## zinc-blende indium monophosphide in F4̄3m, interstitial H, defect charge +1, carrier-phonon scattering not included
r2SCAN + T-matrix and Boltzmann transport results
remark: this method missed its lab check on dopants that give free carriers; the defect's scattering is probably a little low; rough, as an atom is too loosely held to be harmonic
κ_lat(300 K) at a defect concentration of 1×10¹⁷ cm⁻³: 63.4 W/m·K
κ_lat(300 K) at a defect concentration of 1×10¹⁸ cm⁻³: 58.2 W/m·K
lattice thermal conductivity at 300 K for a defect concentration of 1 × 10¹⁹ cm⁻³: 41.4 W/m·K
300 K lattice thermal conductivity at a defect density of 1E20 cm-3: 21.4 W/m·K
κ_L at 300 K with 1 × 10²¹ defects/cm³: 8.04 W/m·K

## Al(CH₃CH(CH₂)CH₃)2Cl(ad) → Al(CH₃CH(CH₂)CH₃)Cl(ad) + CH₃CH(CH₂)CH₃(ad) on CoAl(110) (Al/Co-terminated)
rev-vdW-DF2 results
remark: this method puts whole depositions too far uphill
ΔE of reaction with adsorbates at infinite separation: -0.40 eV